Computed values

Within r²SCAN+rVV10 shifted to the HSE06 gap, Cs4TeS (space group P4/mmm) is found to have an ordinary refractive index at 589 nm of 2.00 and a refractive index at 589 nm for light polarized along c of 2.02.

Within r²SCAN+U+rVV10, NH4VO(PO4)·H2O (space group P2_1) is found to have a Pugh's ductility index (B/G) of 1.54, a longitudinal wave velocity of 4.04 km s⁻¹, a transverse sound velocity of 2.38 km s⁻¹, an average speed of sound of 2.64 km s⁻¹, a Debye temperature of 378 K and a minimal lattice thermal conductivity (k_min) of 1.1 W/mK.